Computed values

## NaCl-type GaN
r²SCAN results
relative energy vs. the wurtzite polymorph: 473.3 meV/atom

## beta1-Ni3Si
PBEsol results
volume: 10.4 A^3/atom

## ZnSnO2 (P4mm, no. 99)
HSE06@PBE results
calculated Eg (direct): 2.426 eV

## 3C-AlN
PBE+D3(BJ) results
B0: 196 GPa
lab value: AlN (wurtzite, P63mc): bulk modulus 208 GPa

## Co3Cu3Ni2 (Pmm2, no. 25), on the lattice of Co3Pd3Ni2
PBEsol results
DOS near EF (about ±0.2 eV): 1.335 states/eV per atom
DOS spin polarization near EF: -71.90 %
largest local magnetic moment (spin contribution): 1.729 μB

## In3P2As (I-4m2, no. 119)
r²SCAN results
a-axis lattice constant: 4.226 Å
c-axis length: 17.90 Å
density: 5.000 g/cm3
avg. NN distance rNN: 2.577 Å
shortest As–neighbor distance in the first coordination shell: 2.624 Å
longest As–neighbour distance in the first coordination sphere: 2.624 Å

## MgZrO3 (P4mm, no. 99)
PBE+D3(BJ) results
remark: doubtful
harmonic mean of the directional hole effective masses: 1.617 m₀

## CsCrS2 (R-3m, no. 166)
MACE-MPA-0 (machine-learned potential) results
formation energy: -0.82 eV/atom

## CdZnO2 (P3m1)
PBEsol results
GH: 24.66 GPa
aggregate Young's modulus Y (VRH): 69.13 GPa
total-energy difference E − E_R3m: -6.23 meV/atom
polycrystalline Poisson's ratio ν (Hill average): 0.401
isotropic aggregate VP: 4.872 km s⁻¹
transverse acoustic velocity vT in polycrystalline form: 1.977 km s⁻¹

## BaSrTi2O6 (Amm2, no. 38), -2.4% biaxial strain in the (001) plane
r²SCAN results
elastic strain energy: 17.63 meV/atom
average in-plane stress (σxx + σyy)/2 (tensile > 0): -9.877 GPa

## TiAl2NbCo8 (P3m1)
r²SCAN results
remark: doubtful: it includes the strain energy of another functional's geometry
formation energy: -0.21 eV/atom

## PbHg4Se5 (Imm2, no. 44)
vdW-DF2 results
remark: doubtful
CBM effective mass: 0.32 m₀